Simulation summary

At the r2SCAN ΔSCF on r2SCAN+rVV10 geometries level, a surface Zr atom (bonded to 6 O, and to N of the adsorbate; 1.5 Å below the adsorbate-free surface's top heavy atom) beside the adsorbed product of the step O-Hf(NEtMe)3* + H2O → O-Hf(NEtMe)2(OH)* + HNEtMe (earlier: Hf(NEtMe)4 binds at O-H and loses NEtMe as HNEtMe) on hydroxylated (1̄11) surface of monoclinic ZrO₂ with 4.5 bridging OH groups per nm² (surface concentration Γ = 0.75 nm⁻²) (remark: its lab check passed, but had no case like this; its calibration, in a metal, may not carry over; the product may have lower forms; less sure for a transition metal in a compound) shows a Zr 3d5/2 core ionization energy (relative to the vacuum level of the surface with no adsorbate, calibrated using one experimental peak) of 186.04 eV.